Compound  System  Functional  Remark  Segregation energy from an interstitial site in bulk RhAl (negative if bound) (most stable site) [eV]
C interstitial at the Σ5 (310)[001] symmetric tilt grain boundary in CsCl-type RhAl  one solute per 0.84 nm² of boundary area  RPBE  not checked against measurements  -2.52